We ran transition-state theory on HSE06-D3(BJ)//r2SCAN+rVV10 with a CCSD(T) cluster correction on the reaction SiH2Br2(g) → SiH2Br* + Br* (dissociative adsorption) at two bonded surface atoms (bare Si and bare Si) on Si(110) (rest of the surface covered with H) (1.25 nm² supercell) (remark: r2SCAN+rVV10 missed its lab check on barriers) and found that its log10 k for the surface reaction of the adsorbed reactant (k in s⁻¹, 800 °C) is 11.9 and its log10 k for the surface reaction of the adsorbed reactant (k in s⁻¹, 1000 °C) is 12.0.
When the reaction N-H* + ZrCl4 → N-ZrCl3* + HCl (first ligand exchange) on α-cristobalite SiO2(101) functionalized with 4.9 NH2 groups per square nanometer (1.63 nm² supercell) is calculated with transition-state theory on r2SCAN+rVV10 (remark: this method missed its lab check on barriers; the products lie above the transition state; the surface is metastable, as it has a lower form), the log10 k for the surface reaction of the adsorbed reactant (k in s⁻¹, 100 °C) is -1.0, the log10 k for the surface reaction of the adsorbed reactant (k in s⁻¹, 200 °C) is 1.7, the log10 k for the surface reaction of the adsorbed reactant (k in s⁻¹, 300 °C) is 3.5 and the log10 k for the surface reaction of the adsorbed reactant (k in s⁻¹, 400 °C) is 4.8.
When the reaction H* + H* → H2(g) (recombinative desorption) at neighbouring atoms of two dimers in one row (Si-H and Si-H) on hydrogen-terminated Si(001)-2×1 surface with one germanium atom on the nearest equivalent top-layer site that is not bonded to the reacting site (2.36 nm² surface cell) is calculated with transition-state theory on ωB97M-V//r2SCAN+rVV10 (remark: r2SCAN+rVV10 missed its lab check on barriers), the log k (base 10, s⁻¹), 400 °C is -6.9, the log k (base 10, s⁻¹), 600 °C is -2.0, the log k (base 10, s⁻¹), 800 °C is 1.0 and the log k (base 10, s⁻¹), 1000 °C is 3.1.